Computed values

- Ba3Fe2InO9 (P-3m1), Mn substituting for Fe, 1 in 4: HISS mean density of states in a window of roughly ±0.4 eV centred on E$_F$ 0.058 states/eV per atom, spin polarisation of the electronic states near the Fermi level 97.90 %, net spin magnetic moment per cell 13 μB, largest single-site spin moment (m$_{max}$) 3.616 μB
- RhCo3Sb12 (R-3), As substituting for Sb (next to 1 Co, 1 Rh and 2 Sb), 1 in 24: DFT-HSE06 ΔE$_{sub}$ 0.08 eV
- NiAgAl3 (R3m), (11-20) surface, 8.5 Å film: DFT-r2SCAN mean density of states in a window of roughly ±0.2 eV centred on E$_F$ 0.476 states/eV per atom
- AlBAs$_2$ (P$\bar{4}$m2, tetragonal), (100) surface, thickness t = 12.8 Å: DFT-HSE06 EA 4.48 eV